Calculated properties

| Formula | Space group | Case | Theory | Remark | Result |
|---|---|---|---|---|---|
| HfFeIrAl intermetallic | F-43m | - | LAK | doubtful | electron effective mass 0.63 electron masses |
| Ta3Ru intermetallic | Cmcm | - | GGA-PBEsol | - | density of states within about 0.4 eV of the Fermi level 0.571 states/eV per atom |
| BaSrSe4Te2 | P-4 | 1 + 1 superlattice | r²SCAN | - | electron effective mass 0.76 electron masses |
| Rh2AlGa intermetallic | P-3m1 | 3 + 3 superlattice | r²SCAN | - | formation energy -0.95 eV per atom |
| Cd3MgSe2S2 | R3m | 4 + 4 superlattice | GW (G0W0 from r2SCAN) | - | calculated band gap 1.82 eV |
| Y3TiO | Pm-3m | - | HSE | - | density of states within about 0.4 eV of the Fermi level 0.620 states/eV per atom; spin polarisation near the Fermi level -26.21 % |
| AgNi intermetallic | Cmmm | - | r²SCAN | - | magnetic moment 0.30 μB per atom |
| CsRhS2 | R-3m | - | SOGGA | - | electron effective mass 0.37 electron masses |
| Pb2CdSnSe2S2 | Pm | 1 + 1 superlattice | SOGGA | - | volume 24.5 Å³ per atom |
| TaTe2 (tantalum ditelluride) | P-6m2 | - | rVV10 | - | formation energy -0.24 eV per atom |
| Hf2Ta2InGa intermetallic | P2/m | 1 + 1 superlattice | r²SCAN | - | mean distance from Ta to its 10 nearest neighbours 2.958 Å; mean distance from Hf to its 10 nearest neighbours 3.015 Å |
| tantalum niobium telluride Ta3Nb3Te2 | R-3 | 2 + 2 superlattice | HSEsol | - | volume 17.7 Å³ per atom |